DFT results

| Crystal | System | Theory | Remark | Result |
|---|---|---|---|---|
| monoclinic ZrO2(-111), hydroxylated (4.5 bridging OH per nm²) | reaction [C2H3O2]* + Ru(tmm)(CO)3 → [C2H3O2]Ru(tmm)(CO)2* + CO (Ru(tmm)(CO)3 = tricarbonyl(trimethylenemethane)ruthenium) at a full inhibitor layer of acetic acid (bound by AcOH + OH* → C2H3O2* + H2O; 4.5 per nm²), 1.33 nm² of surface per supercell | r2SCAN+rVV10 | not checked against measurements | transition-state energy (relative to the separated reactants) 1.36 eV; activation barrier (from the adsorbed state) 2.11 eV; reaction energy (from the separated reactants to the adsorbed products) 0.99 eV; reaction energy (from the separated reactants to the separated products) 1.41 eV |
| amorphous Al2O3 with 7.2 OH/nm² | reaction OctPO3H2 → C8H18O3P* + H* (by O-H scission; OctPO3H2 = octylphosphonic acid), 2.22 nm² of surface per supercell | optB88-vdW//r2SCAN+rVV10 | r2SCAN+rVV10 missed its lab check on barriers; one patch of a glass that a learned potential made; other bonds change too; the slab has a lower form | transition-state energy (relative to the separated reactants) -2.28 eV |
| bare Mo(110) | reaction [C4H4N]* + MoO2Cl2 → Cl* + [C4H4N]MoO2Cl* at a full inhibitor layer of pyrrole (bound by pyrrole → C4H4N* + ½ H2; 4.6 per nm²), 1.54 nm² cell | rev-vdW-DF2//r2SCAN+rVV10 | not checked against measurements; from a constrained structure, not a true saddle | transition-state energy (relative to the separated reactants) 0.19 eV |
| bare Ru(0001) surface | reaction Hf(OiPr)4 → C12H27HfO4* + H* (by C-H scission; Hf(OiPr)4 = tetraisopropoxohafnium) at a full inhibitor layer of aniline (bound by aniline → C6H6N* + ½ H2; 1.9 per nm²), 1.57 nm² of surface per supercell | rev-vdW-DF2//r2SCAN+rVV10 | not checked against measurements; an unconfirmed saddle | transition-state energy (relative to the separated reactants) -0.66 eV; activation barrier (from the adsorbed state) 0.94 eV; shift of the transition-state energy by the inhibitor (inhibited less uninhibited surface, each at its best site) 1.39 eV |
| a-SiOₓ (x = 1.5, Si44O66 model) | reaction Si-Si + HF → Si-F + H-Si of one molecule with one Si-Si bond, 3 typical bonds, averaged | PBE0-D3(BJ) on r2SCAN+rVV10 geometries | barely checked against measurements; the glass is a bond-switching model; probably about 0.2 eV too low, to judge by coupled cluster on molecules; at some sites a higher saddle may lie on the way | transition-state energy (relative to the free gas and the empty glass) 1.47 eV; activation barrier (from the molecule's lowest state beside the bond) 1.42 eV |
| amorphous SiO2 with 4.1 OH/nm² | reaction Mo(CO)6 → Mo(CO)5* + CO at a full inhibitor layer of (dimethylamino)trimethylsilane (bound by SiMe3(NMe2) + H* → SiC3H9* + C2H7N; 2.8 per nm²), less one molecule per cell,, 1.45 nm² of surface per supercell | r2SCAN+rVV10 | not checked against measurements; one patch of a glass that a learned potential made; the slab has a lower form | transition-state energy (relative to the separated reactants) 0.80 eV; activation barrier (from the adsorbed state) 1.40 eV; shift of the transition-state energy by the inhibitor (inhibited less uninhibited surface, each at its best site) 0.43 eV; reaction energy (from the separated reactants to the adsorbed products) 0.53 eV; reaction energy (from the separated reactants to the separated products) 0.72 eV |
| bare W(110) surface | reaction ZrCp(NMe2)3 → C11H22N3Zr* + H* (by C-H scission; ZrCp(NMe2)3 = (cyclopentadienyl)tris(dimethylamido)zirconium), 1.13 nm² of surface per supercell | RPBE//r2SCAN+rVV10 | r2SCAN+rVV10 missed its lab check on barriers; crowded by its periodic images | transition-state energy (relative to the separated reactants) 0.43 eV |
| bare TiN(100) | reaction RuCp2 → C10H9Ru* + H* (by C-H scission, on the surface's metal atoms; RuCp2 = bis(cyclopentadienyl)ruthenium) at a full inhibitor layer of 3-hexyne (bound by hexyne → C6H9* + ½ H2; 2.8 per nm²), 1.78 nm² cell | r2SCAN+rVV10 | not checked against measurements; a higher saddle may lie on the way; an unconfirmed saddle | transition-state energy (relative to the separated reactants) 2.23 eV; shift of the transition-state energy by the inhibitor (inhibited less uninhibited surface, each at its best site) 1.49 eV |
| amorphous Ta2O5 with 4.7 OH per nm² | reaction O-[C3H9Si]* + Hf(NMe2)4 → O-Hf(NMe2)3* + [C3H9Si]NMe2 (Hf(NMe2)4 = tetrakis(dimethylamido)hafnium) at a full inhibitor layer of (dimethylamino)trimethylsilane (bound by SiMe3(NMe2) + H* → SiC3H9* + C2H7N; 3.9 per nm²), less one molecule per cell,, 1.27 nm² cell | optB88-vdW//r2SCAN+rVV10 | not checked against measurements; from a constrained structure, not a true saddle; one patch of a glass that a learned potential made; the slab has a lower form | transition-state energy (relative to the separated reactants) 1.02 eV; activation barrier (from the adsorbed state) 1.90 eV |
| bare Cu(111) | reaction [C6H6N]* + RuCp2 → C5H5* + [C6H6N]Ru(C5H5) (RuCp2 = bis(cyclopentadienyl)ruthenium) at a full inhibitor layer of aniline (bound by aniline → C6H6N* + ½ H2; 5.4 per nm²), less one molecule per cell,, 1.48 nm² cell | optB88-vdW//r2SCAN+rVV10 | not checked against measurements; a higher saddle may lie on the way; a lower path may exist; an inhibitor lifts off the surface, over an unknown barrier; from a constrained structure, not a true saddle | transition-state energy (relative to the separated reactants) 3.36 eV; activation barrier (from the adsorbed state) 4.11 eV |
| amorphous Si3N4 with 4.3×10¹⁴ cm⁻² NH2 and 4.3×10¹⁴ cm⁻² NH | reaction [C2H3O2]* + MoO2Cl2 → Cl* + [C2H3O2]MoO2Cl at a full inhibitor layer of acetic acid (bound by AcOH + NH2* → C2H3O2* + NH3; 4.3 per nm²), less one molecule per cell,, 1.16 nm² of surface per supercell | HSE06-D3(BJ)//r2SCAN+rVV10 | not checked against measurements; from a constrained structure, not a true saddle; its edge-sharing tetrahedra may be unusually reactive; one patch of a glass that a learned potential made; the slab has a lower form | transition-state energy (relative to the separated reactants) 0.48 eV; activation barrier (from the adsorbed state) 1.89 eV |
| amorphous HfO2 with 6.7 OH/nm² | reaction O-H* + Hf(MeCp)2Me(OMe) → O-Hf(MeCp)2(OMe)* + CH4 (Hf(MeCp)2Me(OMe) = methoxo(methyl)bis(methylcyclopentadienyl)hafnium) at a full inhibitor layer of (dimethylamino)trimethylsilane (bound by SiMe3(NMe2) + H* → SiC3H9* + C2H7N; 2.5 per nm²), 1.19 nm² of surface per supercell | ωB97M-V//r2SCAN+rVV10 | not checked against measurements; a spectator ligand has slipped on or left its metal; one patch of a glass that a learned potential made | transition-state energy (relative to the separated reactants) 1.96 eV; activation barrier (from the adsorbed state) 2.98 eV; shift of the transition-state energy by the inhibitor (inhibited less uninhibited surface, each at its best site) 2.45 eV |
| PSG with a 1:8 P:Si atomic ratio (modeled as Si32P4O74) | reaction P-O + H2O → P-OH + H-O of one molecule with one P-O bond, 3 typical bonds, averaged | PBE0-D3(BJ) on r2SCAN+rVV10 geometries | barely checked against measurements; the glass is a bond-switching model; probably about 0.2 eV too low, to judge by coupled cluster on molecules; the H passes by way of another atom; at some sites a higher saddle may lie on the way | transition-state energy (relative to the free gas and the empty glass) 1.56 eV |
| bare C54-TiSi2(001) | reaction MoCl5 → MoCl4* + Cl* at a full inhibitor layer of butanal (bound by butanal → C4H7O* + H*; 3.8 per nm²), less one molecule per cell,, 1.57 nm² cell | r2SCAN+rVV10 | not checked against measurements; an unconfirmed saddle; other bonds change too; the inhibitors move aside, over an unknown barrier; the slab has a lower form | transition-state energy (relative to the separated reactants) -3.25 eV; shift of the transition-state energy by the inhibitor (inhibited less uninhibited surface, each at its best site) 4.01 eV |
| bare Pt(111) surface | reaction Hf(NMe2)4 → Hf(NMe2)3* + NMe2* (Hf(NMe2)4 = tetrakis(dimethylamido)hafnium) at a full inhibitor layer of butanethiol (bound by BuSH → C4H9S* + ½ H2; 5.4 per nm²), 1.67 nm² of surface per supercell | rev-vdW-DF2//r2SCAN+rVV10 | not checked against measurements; a surface atom is drawn up, over an unknown barrier; from a constrained structure, not a true saddle | transition-state energy (relative to the separated reactants) 3.22 eV; activation barrier (from the adsorbed state) 3.74 eV; shift of the transition-state energy by the inhibitor (inhibited less uninhibited surface, each at its best site) 5.78 eV |
| amorphous MoO3 with 4.1 OH per nm² (a model of molybdenum's native oxide) | reaction Hf(NMe2)4 → Hf(NMe2)3* + NMe2* (Hf(NMe2)4 = tetrakis(dimethylamido)hafnium) at a full inhibitor layer of butanethiol (bound by BuSH + OH* → C4H9S* + H2O; 4.1 per nm²), less one molecule per cell,, 1.46 nm² cell | optB88-vdW//r2SCAN+rVV10 | not checked against measurements; from a constrained structure, not a true saddle; one patch of a glass that a learned potential made | transition-state energy (relative to the separated reactants) -0.84 eV; activation barrier (from the adsorbed state) 0.51 eV; shift of the transition-state energy by the inhibitor (inhibited less uninhibited surface, each at its best site) 0.53 eV |